First-principles data

Crystal  Space group  Method  C44 [GPa]  C55 [GPa]  C66 [GPa]  C15 [GPa]  C25 [GPa]  C35 [GPa]
monoclinic LaNbO$_{4}$  P2/c  r2SCAN  61.0  54.7  55.0  17.3  -7.2  -5.4